Simulation summary

When TiMoN2 [P63/mmc] is calculated with DFT-PBEsol, the cell length a is 2.832 Å, the c-axis lattice parameter is 11.08 Å, the mass per unit volume is 7.416 g/cm^3, the nearest-neighbor distance averaged over all atoms is 2.133 Å, the shortest center-to-vertex distance in the Mo coordination polyhedron is 2.162 Å and the longest Mo bond length in the first coordination shell is 2.162 Å.
When ordered Ge0.5Sn0.5C [R3m] is calculated with DFT-PBE, the cell volume per atom is 14.8 Å^3/atom.
When Mg5S2Se3 [I-4m2] is calculated with DFT-PBE, the lowest q = 0 optical phonon frequency ν_opt (minus sign if imaginary) is 56.69 cm⁻¹.
When Mo2TiWTe8 [Cm] ((100)-plane biaxial strain: +0.5%) is calculated with rev-vdW-DF2, the cell length a is 28.21 Å, the lattice parameter b is 3.587 Å, the c-axis lattice parameter is 6.246 Å, the mass per unit volume is 7.782 g/cm^3, the nearest-neighbor distance averaged over all atoms is 2.741 Å and the shortest center-to-vertex distance in the W coordination polyhedron is 2.744 Å.
We ran DFT-r2SCAN on CoCdO2 [Pmc2_1] (ferromagnetic (100) planes stacked antiferromagnetically) (remark: doubtful: it includes the strain energy of another functional's geometry) and found that its total energy with respect to the ferromagnetically initialised solution is -41.20 meV per Co atom.
We ran GW (G0W0@PBE) on Tl2Ga2SeTe3 [Fmm2] (remark: doubtful: the k-points may have missed a band edge, or a crossing of bands) and found that its calculated energy gap is 0.80 eV.
We ran rVV10 on zincblende InP [F-43m] and found that its calculated energy gap is 0.29 eV. As measured, it has a band gap of 1.34 eV (zincblende, 298 K, direct).
We ran PET-OMAD-S (machine-learned potential) on Nb6PtAl [Pm-3] and found that its lowest q = 0 optical phonon frequency ν_opt (minus sign if imaginary) is 102.3 cm⁻¹.